compound, symmetry, case, method, remark, result
HfZr4Se10, C2/m, -, rVV10, doubtful: the gap is so narrow that the bands may be inverted, average electron effective mass 0.48 mₑ
monoclinic KAuCl2, "C2/m, No. 12", "(010) face, 14.8 Å film", DFT-LDA, -, ionization potential (IP) 5.9 eV
rhombohedral NiCuAl3, "R3m, No. 160", "(11-20) face, 5.5 Å film", HISS, -, computed band gap 0.0 eV
trigonal ZrSnPtS6, "P3m1, No. 156", "Sb substituting for S (SbS) (site 2 of 6), 1 in 24", HSE06+D3(BJ), doubtful, total spin moment m_s of the cell 1 μB
rhombohedral MgHf2C, "R3m, No. 160", "Cl substituting for C (ClC), 1 in 7", DFT-LDA, -, density of states N(E) averaged over approximately E_F ± 0.4 eV 0.634 states/eV per atom
rhombohedral NaTbSe2, "R-3m, No. 166", "(11-20) face, 8.2 Å film", hybrid DFT (HSE06), -, largest single-site spin moment (m_max) 5.918 μB
YbAl2Si2, P-3m1, "(11-20) surface, 8.3 Å film", DFT (r2SCAN), 4f levels left out, ionization potential (IP) 4.0 eV
rhombohedral Lu6WO12, "R-3, No. 148", "S substituting for O (SO) (next to 4 Lu), 4.17% S", hybrid DFT (HSE06), -, computed max. energy gap near E_F 3.392 eV; computed E_gap (HOMO-LUMO) 3.392 eV